{"compound": "O vacancy near the interface of Hf0.5Zr0.5O2/SiO2 on the (001) surface of Si", "system": "2.1 Å into the amorphous SiO2 from interface 2, the first interface of SiO2 with Hf0.5Zr0.5O2, at a site bonded to 2 Si", "method": "HSE06", "remark": "one site in one model; one charge is only metastable; includes a wider rearrangement of the stack; not converged with the cell's size; this method missed its lab check", "ε(+1/0) − E_VBM, Si [eV]": -0.48, "energy from the +1/0 defect level up to the conduction band minimum of silicon [eV]": 1.60, "Fermi level above the amorphous SiO2 VBM at which charge states +1 and 0 have equal formation energy [eV]": 3.16, "Ec − E(+1/0), amorphous SiO2 [eV]": 4.31, "Fermi level above the amorphous Hf0.5Zr0.5O2 VBM at which charge states +1 and 0 have equal formation energy [eV]": 2.63, "Ec − E(+1/0), amorphous Hf0.5Zr0.5O2 [eV]": 2.68}
{"compound": "the reaction CH3N(CH)CH3* → N(CH3)2* + CH* on Al/Cu-terminated θ-CuAl2(101)", "method": "optB88-vdW//rev-vdW-DF2", "remark": "not checked against measurements", "reaction energy E_rxn, non-interacting separate adsorbates [eV]": -0.61}
{"compound": "hafnia (HfO2)", "space_group": "#137", "system": "decohesion between adjacent (100) planes, tetragonal phase, slab split between planes separated by 1.79 Å, each face exposing both Hf and O", "method": "r²SCAN+rVV10 on r²SCAN geometries", "remark": "not checked against measurements", "unrelaxed work of separation (both surfaces combined) [J m⁻²]": 5.49, "ideal cleavage strength (rigid separation, estimated at the opening where the r2SCAN stress peaks) [GPa]": 38.1}
{"compound": "Al,Y-codoped polar orthorhombic (Pca2_1) HfO2 with Al on 3.12% and Y on 3.12% of the cation sites and compensating vacancies on 1.56% of the O sites", "system": "zero stress, single Hf30AlYO63 SQS cell, homogeneous polarization switching with polar and spacer layers interchanged", "method": "PBEsol", "remark": "not checked against measurements", "energy of the polarization-reversed state with respect to the starting state, for a fixed dopant arrangement [meV per formula unit]": 21.0, "Ps along c (ΔP/2) [μC/cm²]": 48.0}
{"compound": "single Ca atom on suspended single-layer 1T-HfS2 with one V_S in the top face", "method": "HSE06+rVV10 on r²SCAN+rVV10 geometries", "remark": "the same calculation in r2SCAN+rVV10 missed its lab check; a site away from the opening is lower", "Eb at the lowest-energy site, relative to the free atom (positive = bound) [eV]": 3.26, "lowest-energy-site energy with respect to an adatom on the pristine monolayer [eV]": -0.01}
{"compound": "amorphous ternary oxide containing gallium and zinc in a mole ratio of 1 to 2", "system": "Ga atom (bonded to 5 O at 1.86 to 2.03 Å), defect-free quenched configuration #4", "method": "HSE06 on r²SCAN geometries", "remark": "such values missed their lab check; a learned potential made the glass", "⁷¹Ga NMR quadrupolar coupling parameter C_Q [MHz]": -13.5}
{"compound": "polar orthorhombic ZrO2 (space group Pca2_1) with 6.25% of the cations replaced by Sc and 3.12% by W", "system": "zero stress, single Zr29Sc2WO64 SQS, single domain, axis 1 ∥ long axis, axis 3 ∥ P (fluorite reference)", "method": "HSE06", "remark": "not checked against measurements", "e33 [C/m2]": -1.67, "e31 [C/m2]": -2.66, "e32 [C/m2]": -2.02, "e15 [C/m2]": -0.41, "e24 [C/m2]": 0.59}
{"compound": "α-aluminum oxide", "space_group": "#167", "system": "complex formed by a Ga-on-Al substitution and a La-on-Al substitution, lowest-energy configuration for each charge state", "method": "HSE06", "remark": "not checked against measurements", "lowest eigenvalue of the elastic dipole tensor in charge state -2, with the Fermi level at the VBM (positive for lattice expansion) [eV]": 21.6, "intermediate principal value of the elastic dipole tensor (positive = expansive) for charge state -2, Fermi level at the VBM [eV]": 64.1, "P1 in the -2 charge state for EF = Ev (elastic dipole principal values ordered P1 ≥ P2 ≥ P3, positive for dilatation of the crystal) [eV]": 72.8}
{"compound": "bixbyite indium(III) oxide", "space_group": "#206", "system": "C interstitial, charge +4, defect conc. 1E20 cm-3, w/o free-carrier scattering", "method": "HSE06 (partly with r²SCAN force constants) + T-matrix and Boltzmann transport", "remark": "the same calculation in r2SCAN missed its lab check on dopants that give free carriers; the defect's scattering is probably a little low", "lattice thermal conductivity reduction at room temperature [%]": 36, "defect contribution to the thermal resistivity at room temperature [m K/kW]": 43}
{"compound": "molybdenum monocarbide (MoC)", "space_group": "#187", "system": "additional atom of tin, in a C site, the original C pushed off it", "method": "r²SCAN", "QTAIM atomic charge q(Sn) [e]": 0.11, "local magnetic moment on Sn [μB]": 0, "trace of the relaxation volume tensor [Å3]": 23.1, "shortest tin-molybdenum distance [angstrom]": 2.42, "shortest tin-carbon distance [angstrom]": 2.86}
{"compound": "Al2O3/Al0.25Ga0.75N(0001) with Ga_Al near the interface", "system": "Al0.25Ga0.75N(0001)/a-Al2O3, Ga face, interface 1, 4.8 Å into a-Al2O3, site coordinated by 4 O", "method": "HSE06", "remark": "one site in one model; this method missed its lab check", "isotropic Ga-69 hyperfine coupling constant of the atom with the largest spin density, charge state -1 [MHz]": 5155.1}
{"compound": "gas-phase HfCl4⁺ production via e⁻ + HfCl4(C2H4) → HfCl4⁺ + C2H4 + 2e⁻", "method": "CCSD(T)//ωB97X-D3(BJ)", "remark": "not checked against measurements", "thermochemical threshold Eth(0 K) [eV]": 11.68}